Within transition-state theory on HSE06-D3(BJ)//r²SCAN+rVV10 with a ωB97M-V cluster correction, the etch step (*Si)(*SiH)2SiH + HF(g) + H2O(g) → (*Si)(*SiH)2SiF + H2(g) + H2O(g) (HF replacing H, with H2O as the proton's relay) on Si(110), with one H on each top Si atom (1.25 nm² cell) (remark: r2SCAN+rVV10 missed its lab check on barriers) is found to have a base-10 logarithm of the first-order rate constant in s⁻¹ for reaction of the adsorbed reactant at 25 °C of -13.2, a base-10 logarithm of the first-order rate constant in s⁻¹ for reaction of the adsorbed reactant at 250 °C of -3.3 and a base-10 logarithm of the first-order rate constant in s⁻¹ for reaction of the adsorbed reactant at 600 °C of 1.8. Within transition-state theory on HSE06-D3(BJ)//r²SCAN+rVV10, the reaction Si-H* + Zr(NMe2)4 → Si-Zr(NMe2)3* + HNMe2 (ligand exchange on a hydrogen-ended surface) on H-terminated Si$_{0.5}$Ge$_{0.5}$(100)-(2×1) with one H per dimer atom (slab model with a 1.22 nm² lateral cell) (remark: not checked against measurements; a lower path may exist; one random arrangement of the alloy) is found to have a log₁₀ of the first-order rate constant for reaction from the adsorbed state, in s⁻¹, at 100 °C of 6.5, a log₁₀ of the first-order rate constant for reaction from the adsorbed state, in s⁻¹, at 200 °C of 7.8, a log₁₀ of the first-order rate constant for reaction from the adsorbed state, in s⁻¹, at 300 °C of 8.7 and a log₁₀ of the first-order rate constant for reaction from the adsorbed state, in s⁻¹, at 400 °C of 9.3. The reaction O-H* + O-ZrCl3* → (O)2ZrCl2* + HCl (later ligand exchange; following O-H* + ZrCl4 → O-ZrCl3* + HCl; the grafted Zr is bonded to one O and one OH of the surface) on non-crystalline SiO$_{2}$ with 4.1 surface OH per nm² (slab model with a 1.45 nm² lateral cell) was studied in transition-state theory on RPBE//r²SCAN+rVV10 (remark: r2SCAN+rVV10 missed its lab check on barriers; a higher saddle may lie on the way; one patch of a glass that a learned potential made; the products lie above the transition state; the saddle may be that of another motion), where its log10(k/s⁻¹) at 100 °C equals 9.8, its log10(k/s⁻¹) at 200 °C equals 10.4, its log10(k/s⁻¹) at 300 °C equals 10.8 and its log10(k/s⁻¹) at 400 °C equals 11.1.